Co replacing Si at the Si-terminated 3C-SiC(111)/C54 TiSi2(001) coincidence interface (one solute in every 0.59 nm², 3:7 surface cells coincident, 10.7° twist, SiC lattice strained by 1.6% and 1%, axes ordered from a (shortest) to c (longest)) was studied in RPBE (remark: not checked against measurements; an idealized interface, with no sites tried inside the SiC), where its segregation energy from a substitutional site in bulk TiSi2 (negative if bound) (most stable site) equals -2.47 eV.